With HISS, we obtain for oxygen-vacancy–chlorine complex near the interface of an amorphous Al2O3 film on amorphous InGaZnO4 (1.5 angstroms inside the InGaZnO4 (amorphous) from interface 1) (remark: one site in one model; shallow levels aren't counted) a stable charge state across the a-InGaZnO4 band gap of 1 e.
Calculations on hafnium on the gallium site with added hydrogen near the interface of a-HfO2 on a-InGaZnO4 (2.9 angstroms inside the InGaZnO4 (amorphous) from interface 1) with HSE06 (remark: one site in one model; shallow levels aren't counted) yield a stable charge state across the a-InGaZnO4 band gap of 2 e.
Calculations on interstitial H near the a-SiO2/a-InGaZnO4 interface (distance to interface 2 = 1.9 Å, in a-InGaZnO4, CN(O) = 1 at q = +1, CN(Zn) = 1 at q = -1) with HISS (remark: one site in one model; shallow levels aren't counted) yield a stable charge state across the a-InGaZnO4 band gap of 1 e.